YAl$_3$ [P6$_3$/mmc], ideal stoichiometry
functional: r2SCAN + transition-state theory with r2SCAN vibrations
remark: this method missed its lab check on diffusion in compounds; a lower path may exist
E$_a$(Y, ∥ c, 300 °C) for net transport, non-tracer: 5.13 eV
log10 of the mass-transport (non-tracer) diffusion coefficient of Y along the c axis in cm²/s at 100 °C: -66.9
log10 of the mass-transport (non-tracer) diffusion coefficient of Y along the c axis in cm²/s at 300 °C: -42.8
log10 of the mass-transport (non-tracer) diffusion coefficient of Y along the c axis in cm²/s at 400 °C: -36.1
c-axis diffusion prefactor D$_0$ for net mass transport of Y (non-tracer): 200 cm²/s
activation volume ΔV* of the net-transport diffusion coefficient of Y along c (not the tracer coefficient): 0.64 atomic volumes

YAl$_2$ [Fd$\bar{3}$m], off-stoichiometric, +0.2 at.% Y
functional: RPBE + transition-state theory with r2SCAN vibrations
remark: the same calculation in r2SCAN missed its lab check on diffusion in compounds; a lower path may exist
local Arrhenius slope at 300 °C, as an activation energy, of the net-transport (not tracer) diffusivity of Y: 1.78 eV
log₁₀ of the Y diffusivity for net mass transport (not the tracer diffusivity) in cm²/s at 100 °C: -28.8
log₁₀ of the Y diffusivity for net mass transport (not the tracer diffusivity) in cm²/s at 300 °C: -20.4
log₁₀ of the Y diffusivity for net mass transport (not the tracer diffusivity) in cm²/s at 400 °C: -18.1

yttrium monosilicide [Cmcm], off-stoichiometric, +0.2 at.% Si
functional: RPBE + transition-state theory with r2SCAN vibrations
remark: the same calculation in r2SCAN missed its lab check on diffusion in compounds; a lower path may exist
activation energy for net-transport (not tracer) diffusion of Y along the a axis at 300 °C: 1.90 eV
base-10 logarithm of the net-transport diffusion coefficient of yttrium along [100], as distinct from its tracer value, in cm²/s at 100 °C: -31.3
base-10 logarithm of the net-transport diffusion coefficient of yttrium along [100], as distinct from its tracer value, in cm²/s at 300 °C: -22.3
base-10 logarithm of the net-transport diffusion coefficient of yttrium along [100], as distinct from its tracer value, in cm²/s at 400 °C: -19.8